r²SCAN+rVV10 run on TlPbYCl6 (P-31c) finished: effective mass of holes in the a–b plane = 1.1 m_0, hole effective mass along [001] = 2.2 m_0
r²SCAN+U run on BaFe2O4 (P6_322) finished: effective mass of holes in the a–b plane = 3.6 m_0, hole effective mass along [001] = 21 m_0
DFT (r2SCAN) run on wolframite-type ZnMoO4 finished: mh at 19° to [001] = 1.7 m_0, hole effective mass at 19 degrees from the direction perpendicular to the bc plane = 2.6 m_0, hole effective mass along the b axis = 4.1 m_0
r²SCAN+rVV10 run on SbTeAt (P3m1) finished: effective mass of holes in the a–b plane = 0.48 m_0, hole effective mass along [001] = 0.52 m_0
r²SCAN+rVV10 run on RbAgTiBr6 (P312) finished: effective mass of holes in the a–b plane = 5.3 m_0, hole effective mass along [001] = 12 m_0
r²SCAN+rVV10 run on C12H9BrCl2N2O4 (P-1) finished: hole eff. mass (16° from [10−1]) = 3.8 m_0, hole eff. mass (10° from [101]) = 8.9 m_0, hole mass 2° off the (010) normal = 38 m_0
DFT (r2SCAN) run on ordered In0.5Al0.5N (Pna2_1) finished: hole effective mass along [001] = 1.6 m_0, mh* along a = 2.4 m_0, hole effective mass along the b axis = 2.6 m_0
DFT (r2SCAN) run on Rb2K2V2O7 (C2/m) finished: mh* along a = 4.8 m_0, hole effective mass along the b axis = 7.8 m_0, hole effective mass mh* normal to the (001) plane = 21 m_0
r²SCAN+rVV10 run on LiGa(NH2)4 (P2_1) finished: hole effective mass along the b axis = 1.4 m_0, mh at 2° to [001] = 3.4 m_0, hole effective mass at 2 degrees from the direction perpendicular to the bc plane = 7.2 m_0
r²SCAN+rVV10 run on SrMgSn2Cl8 (P2/m) finished: hole eff. mass (19° from [101]) = 0.58 m_0, hole eff. mass (21° from [10−1]) = 2.5 m_0, hole effective mass along the b axis = 3.6 m_0
DFT (r2SCAN) run on NaCuMg2F8 (Cmmm) finished: hole effective mass along the b axis = 3.5 m_0, mh* along a = 45 m_0
r²SCAN+rVV10 run on GaTaBr6 (C2/m) finished: hole eff. mass (2° from [101]) = 0.13 m_0, hole eff. mass (3° from [10−1]) = 0.51 m_0, hole effective mass along the b axis = 21 m_0